With r2SCAN meta-GGA, we obtain for the (001) face of CaCu2In [Pmma] (d_slab = 7.2 Å) an avg. NN distance rNN of 2.648 Å, a height difference between the highest and lowest nuclei in the film of 4.829 Å and a minimum interatomic distance of 2.495 Å.
With r2SCAN meta-GGA, we obtain for the (110) face of RhNi3Si2 [Pmc21] (d_slab = 9.6 Å) an avg. NN distance rNN of 2.268 Å, a height difference between the highest and lowest nuclei in the film of 8.570 Å and a minimum interatomic distance of 2.203 Å.
Calculations on the (001) face of MgRh4Se8 [F-43m] (d_slab = 10.4 Å) with r2SCAN meta-GGA yield an avg. NN distance rNN of 2.440 Å, a height difference between the highest and lowest nuclei in the film of 8.335 Å and a minimum interatomic distance of 2.335 Å.
With r2SCAN meta-GGA, we obtain for the (100) surface of NbRhNi [Amm2] (5.8 Å film) an avg. NN distance rNN of 2.555 Å, a height difference between the highest and lowest nuclei in the film of 3.783 Å and a minimum interatomic distance of 2.519 Å.
Calculations on the (100) face of HoCo2Si2 [I4/mmm] (d_slab = 5.7 Å) with DFT (PBEsol) yield an avg. NN distance rNN of 2.355 Å, a height difference between the highest and lowest nuclei in the film of 3.937 Å and a minimum interatomic distance of 2.171 Å.
With r2SCAN meta-GGA, we obtain for the (10-10) face of Zn3Se2Te [P63mc] (d_slab = 7.1 Å) an avg. NN distance rNN of 2.431 Å, a height difference between the highest and lowest nuclei in the film of 5.339 Å and a minimum interatomic distance of 2.330 Å.
Calculations on a sheet of SnHgSe2 [R3m] (3 layers) with r2SCAN+D3(BJ) yield an avg. NN distance rNN of 2.673 Å, a vertical distance between the top and bottom atoms of 21.14 Å and an average layer spacing d_avg of 8.027 Å.
Calculations on a (001) film of Nb (≈14 Å thick, Nb → Ti substitution at the outermost Nb sites) with DFT (PBEsol) yield an avg. NN distance rNN of 2.701 Å, a vertical distance between the top and bottom atoms of 11.57 Å and a shortest interatomic distance between a substituted site and the remainder of the film of 2.655 Å.
With r2SCAN meta-GGA, we obtain for the (110) face of Hf2MoPd [Fm-3m] (d_slab = 11.5 Å) an avg. NN distance rNN of 2.794 Å, a height difference between the highest and lowest nuclei in the film of 9.201 Å and a minimum interatomic distance of 2.766 Å.
Calculations on the (010) face of Y4CuIn [P21/m] (d_slab = 10.4 Å) with r2SCAN meta-GGA yield an avg. NN distance rNN of 2.922 Å, a height difference between the highest and lowest nuclei in the film of 10.17 Å and a minimum interatomic distance of 2.743 Å.
With r2SCAN meta-GGA, we obtain for the (10-10) face of Mn3Ni [P63/mmc] (d_slab = 8.5 Å) an avg. NN distance rNN of 2.338 Å, a height difference between the highest and lowest nuclei in the film of 6.991 Å and a minimum interatomic distance of 2.280 Å.
With r2SCAN meta-GGA, we obtain for the (010) surface of TiSn2 [Fddd] (9.7 Å film) an avg. NN distance rNN of 2.805 Å, a height difference between the highest and lowest nuclei in the film of 8.294 Å and a minimum interatomic distance of 2.708 Å.
With r2SCAN meta-GGA, we obtain for the (010) face of ordered Sc0.5Ga0.5N [C2/m] (d_slab = 6.2 Å) (remark: doubtful: the cells may differ in a second way, such as a distortion that only some of them made, so their differences needn't come from the stated change) an avg. NN distance rNN of 1.963 Å, a height difference between the highest and lowest nuclei in the film of 5.369 Å and a minimum interatomic distance of 1.894 Å.
Calculations on the (110) face of B3 AlAs (d_slab = 10.0 Å) with r2SCAN meta-GGA yield an avg. NN distance rNN of 2.437 Å, a height difference between the highest and lowest nuclei in the film of 8.445 Å and a minimum interatomic distance of 2.415 Å.
Calculations on the (100) face of CaIrFeGe2 [I-4m2] (d_slab = 6.1 Å) with DFT (PBEsol) yield an avg. NN distance rNN of 2.498 Å, a height difference between the highest and lowest nuclei in the film of 4.553 Å and a minimum interatomic distance of 2.312 Å.
With r2SCAN meta-GGA, we obtain for the (10-11) face of Ru5Ni2 [R-3m] (d_slab = 11.4 Å) an avg. NN distance rNN of 2.520 Å, a height difference between the highest and lowest nuclei in the film of 10.41 Å and a minimum interatomic distance of 2.410 Å.